| crystal | symmetry | case | functional | remark | density of states within about 0.4 eV of the Fermi energy [states/eV per atom] |
|---|---|---|---|---|---|
| ZrTiV2N4 | R-3m | P substituting for N (next to 3 Ti and 3 Zr), 4.17% P | DFT (PBEsol) | doubtful: the cells may differ in a second way, such as a distortion that only some of them made, so their differences needn't come from the stated change | 0.566 |
| ScTiNi | P-62m, no. 189 | - | DFT (r2SCAN) | - | 0.773 |
| Ta2Se | P4/nmm, no. 129 | Cd_Ta center (13-fold site), site fraction 1/16 | hybrid DFT (HSE06) | - | 0.334 |
| Y2Nb2C3 | P-1 | neutral N interstitial, 35-atom cell | r²SCAN+D3(BJ) | - | 0.384 |
| ZrTiMo2Si4 | Pmm2 | - | optPBE-vdW | - | 0.714 |
| Nb4ZnSnC2 | P-6m2, no. 187 | neutral Sn_Nb center (site 1 of 2), 32-atom simulation cell | DFT (r2SCAN) | - | 0.493 |
| NbW3Mo2 | P4/mmm, no. 123 | neutral v_W center (next to 4 Mo and 4 W), 24-atom simulation cell | hybrid DFT (HSE06) | - | 0.500 |
| Ti5InGa2 | I4/mcm, no. 140 | neutral In_Ti center (11-fold site), 32-atom simulation cell | mTASK | - | 0.912 |
| TaNbC2 | P4/nmm | neutral Nb-on-Ta antisite, 32-atom cell | DFT (r2SCAN) | - | 0.326 |
| In2AsSb | P4/nmm | S substituting for As, 1 in 8 | DFT (r2SCAN) | - | 0.351 |
| InAlTe3 | R3m, no. 160 | Sn_Al center, site fraction 1/7 | mBEEF | - | 0.254 |
| Ta6NbWC8 | Immm, no. 71 | neutral v_Ta center (site 1 of 3), 32-atom simulation cell | DFT (r2SCAN) | - | 0.290 |
| Sc3O | R-3c, no. 167 | - | r²SCAN+D3(BJ)+SOC | - | 1.009 |
| Mg6Pd2Cu | P-3m1, no. 164 | Au_Cu center, site fraction 1/4 | optB86b-vdW | - | 0.330 |
| La5Zn2Te | I4/mcm, no. 140 | - | DFT (r2SCAN) | - | 1.068 |
| IrPt2CuAl8 | C222 | neutral Al vacancy (next to 11 Al, 1 Cu, 1 Ir and 2 Pt), 36-atom cell | DFT (PBEsol) | - | 0.401 |